DFT-r2SCAN gives B diffusing interstitially in tetragonal dititanium nitride (space group P42/mnm) (highest saddle point on the [001] migration path, B adjacent to 4 Ti and 4 N) a ħω of B (softer of two modes perpendicular to the path, fixed host) of 88 meV and a vibrational quantum of B for the higher of two modes orthogonal to the reaction coordinate (rigid host) of 88 meV.

optB86b-vdW on r2SCAN geometries gives Fe solute in hexagonal vanadium(III) nitride (space group P-6m2) (chemical-potential range limited by precipitation of the pure elements or by vacancies forming spontaneously, without other compounds as competing phases) (remark: not checked against measurements) a V-rich equilibrium activation enthalpy of interstitial diffusion, with its most stable site as the zero of energy of 6.68 eV and a N-rich equilibrium activation enthalpy of interstitial diffusion, with its most stable site as the zero of energy of 9.41 eV.